C$_{2}$GeSi$_{7}$ in R3m (-3% biaxial strain parallel to (0001)) was studied in HSE03, where its near-Fermi-level density of states (DOS, window half-width ≈ 0.2 eV) equals 0.104 states/eV per atom, its strain energy equals 20.37 meV/atom and its half-trace of the in-plane stress tensor (compression negative) equals -6.234 GPa.
AuNi$_{5}$Sn$_{6}$ in R-3 (under 8 GPa) was studied in r2SCAN, where its cell parameter a equals 6.821 Å, its lattice constant c equals 15.08 Å, its crystal density equals 9.859 g cm⁻³, its mean nearest-neighbour distance equals 2.509 Å, its minimum first-shell coordination distance d$_{min}$ of Ni equals 2.499 Å and its d$_{max}$ from Ni to its first coordination shell equals 2.683 Å.
SbScSnTe$_{4}$ in R3m was studied in SCAN+rVV10, where its E$_{f}$ equals -0.56 eV/atom.
Within r2SCAN, HfO$_{8}$Si$_{2}$Sn in C2/m is found to have a lowest zone-center optical phonon frequency (negative if imaginary) of 96.12 1/cm, an average lattice thermal conductivity at 300 K of 12.48 W/(m·K) and an average κ$_{L}$ at 300 K (isotopically pure) of 12.63 W/(m·K).
Within PBEsol+SOC, CuH$_{6}$IrK$_{2}$ in P-3m1 (+0.5% biaxial strain parallel to (0001)) is found to have a strain energy of 0.112 meV/atom and a half-trace of the in-plane stress tensor (compression negative) of 0.262 GPa.
AlHfO$_{6}$Sr$_{2}$ in Fm-3m was studied in r2SCAN, where its crystal density equals 6.410 g cm⁻³, its mean nearest-neighbour distance equals 2.091 Å, its cell parameter a equals 7.905 Å and its ⟨d⟩ from the Hf site to its 6 NNs equals 2.057 Å.
Al$_{2}$Ca$_{6}$N in C2/m was studied in r²SCAN-L, where its calculated E$_{gap}$ equals 0.00 eV.
Within PBEsol, N$_{3}$P$_{3}$Rb$_{2}$ in Fmmm is found to have a mean atomic volume of 23.8 Å³ per atom.
Within optB88-vdW, Ta2MoSe4Te2 in P3m1 (-3.6% uniaxial strain along [11-20]) is found to have a near-Fermi-level density of states (DOS, window half-width ≈ 0.2 eV) of 0.663 states/eV per atom.
Within SCAN+rVV10, O$_{12}$Tl$_{6}$W in R-3 (constrained to the Sc$_{6}$WO$_{12}$ lattice) is found to have a calculated min. direct gap of 1.125 eV.
Within LDA, MgZn3S3Se in Amm2 (-1% biaxial strain in the (001) plane) is found to have a mean atomic volume of 20.2 Å³ per atom.
Within r²SCAN+SOC, B$_{8}$LuSc$_{3}$ in P6/mmm is found to have a near-Fermi-level density of states (DOS, window half-width ≈ 0.4 eV) of 0.270 states/eV per atom and a ΔH$_{mix}$ relative to ScB$_{2}$ (P6/mmm) and LuB$_{2}$ (P6/mmm) of 5.912 meV/atom.
Cu$_{2}$In in Fd-3m was studied in HISS, where its mean atomic volume equals 14.9 Å³ per atom.
GeSeSnTe in R3m (+3% biaxial strain parallel to (0001)) was studied in r2SCAN, where its cell parameter a equals 4.331 Å, its lattice constant c equals 21.33 Å, its crystal density equals 5.720 g cm⁻³, its mean nearest-neighbour distance equals 2.867 Å, its minimum first-shell coordination distance d$_{min}$ of Sn equals 2.858 Å and its d$_{max}$ from Sn to its first coordination shell equals 2.858 Å.
Within rVV10, CdFeSn in P4/nmm is found to have a B$_{0}$ of 60 GPa.
Rh$_{5}$Sn$_{3}$ in Cmmm was studied in N12, where its mean atomic volume equals 15.9 Å³ per atom.